Computed values

According to GGA-PBEsol, Ag at the Σ5 (210)[001] symmetric tilt grain boundary in fcc Rh (one solute atom per 0.81 nm²) (remark: the same calculation in r2SCAN missed its lab check) has a segregation energy from a substitutional site in bulk Rh (negative if bound) (most stable site) of -0.79 eV.